InGaAl₂Se₆ (space group R3, No. 146), +3.38% shear strain between [0001] and [1-100] / DFT-PBEsol / mean distance to the closest neighbouring atom: 2.537 Å / distance from aluminum to the closest atom in its first coordination shell: 2.510 Å / longest Al bond length in the first coordination shell: 2.663 Å
Ga2NAs (space group Cm), +1% biaxial strain in the (001) plane, other dimensions held / DFT-r2SCAN / mean distance to the closest neighbouring atom: 2.132 Å / distance from gallium to the closest atom in its first coordination shell: 1.943 Å / longest Ga bond length in the first coordination shell: 2.397 Å
Al₂PCl₂Br (space group P2/m, No. 10), +3% shear strain between [001] and [010] / PBE+D3(BJ) / mean distance to the closest neighbouring atom: 2.263 Å / distance from chlorine to the closest atom in its first coordination shell: 2.119 Å / longest Cl bond length in the first coordination shell: 2.297 Å
NbTiV₂Si₄ (space group Pmmm, No. 47), +2% biaxial strain in the (010) plane, other dimensions held / DFT-PBEsol / mean distance to the closest neighbouring atom: 2.543 Å / distance from niobium to the closest atom in its first coordination shell: 2.657 Å / longest Nb bond length in the first coordination shell: 2.931 Å
Ta5P6 (space group P63/mcm), +2.25% biaxial strain in the (10-10) plane, other dimensions held / DFT-PBEsol / mean distance to the closest neighbouring atom: 2.509 Å / distance from tantalum to the closest atom in its first coordination shell: 2.508 Å / longest Ta bond length in the first coordination shell: 2.593 Å
Hf₂SnS₆ (space group P-3m1, No. 164), on the lattice of Hf2SnSe6 / PBE+D3(BJ) / mean distance to the closest neighbouring atom: 2.587 Å / mean distance between the sulfur site and the 3 closest atoms: 2.587 Å
Si₅C₃ (space group P-43m, No. 215), on the lattice of Ge5C3 / DFT-PBEsol / mean distance to the closest neighbouring atom: 2.080 Å / mean distance between the silicon site and the 4 closest atoms: 2.137 Å
Pt₅AgCu₃Al₃ (space group P2/m, No. 10), -3% biaxial strain in the (100) plane, other dimensions held / DFT-PBEsol / mean distance to the closest neighbouring atom: 2.565 Å / distance from silver to the closest atom in its first coordination shell: 2.558 Å / longest Ag bond length in the first coordination shell: 2.779 Å
WMoSeTe₃ (space group P3m1, No. 156), +2.25% shear strain between [11-20] and [1-100] / rev-vdW-DF2 / mean distance to the closest neighbouring atom: 2.666 Å / distance from molybdenum to the closest atom in its first coordination shell: 2.712 Å / longest Mo bond length in the first coordination shell: 2.729 Å
Fe₂AsI, ultrathin sheet, +1% uniaxial strain in its plane, at right angles to a shortest lattice vector, other dimensions held / DFT-PBE / mean distance to the closest neighbouring atom: 2.513 Å / out-of-plane distance between the outermost atoms: 3.660 Å / distance from iodine to the closest atom in its first coordination shell: 2.757 Å / longest I bond length in the first coordination shell: 2.757 Å
half-Heusler TiNiSi, on the lattice of VNiSi / DFT-PBEsol / mean distance to the closest neighbouring atom: 2.347 Å / mean distance between the titanium site and the 4 closest atoms: 2.347 Å
ordered Ga₀.₅Al₀.₅N (space group Pmc2₁, No. 26), on the lattice of InAlN2 / DFT-PBEsol / mean distance to the closest neighbouring atom: 2.005 Å / mean distance between the gallium site and the 4 closest atoms: 2.055 Å
rutile (titanium dioxide), +1.5% shear strain between [100] and [001] / DFT-PBEsol / mean distance to the closest neighbouring atom: 1.940 Å / distance from titanium to the closest atom in its first coordination shell: 1.940 Å / longest Ti bond length in the first coordination shell: 1.978 Å
WS₂ (tungsten disulfide), ultrathin sheet, on the lattice of WSe2 / DFT-r2SCAN / mean distance to the closest neighbouring atom: 2.442 Å / out-of-plane distance between the outermost atoms: 3.035 Å / mean distance between the sulfur site and the 3 closest atoms: 2.442 Å
ordered Mg₀.₂₅Zn₀.₇₅O (space group Cm, No. 8), +2.4% biaxial strain in the (100) plane, other dimensions held / DFT-PBEsol / mean distance to the closest neighbouring atom: 1.998 Å / distance from zinc to the closest atom in its first coordination shell: 1.991 Å / longest Zn bond length in the first coordination shell: 2.020 Å
ordered In₀.₅Ga₀.₅Te, ultrathin sheet / DFT-PBE / mean distance to the closest neighbouring atom: 2.675 Å / out-of-plane distance between the outermost atoms: 5.348 Å / lattice parameter along the a axis: 4.234 Å / lattice constant b: 7.356 Å / mean distance between the tellurium site and the 3 closest atoms: 2.791 Å